- AlTiGeO4(AsO4) (P31): HSE magnetization M 0.00 μB per atom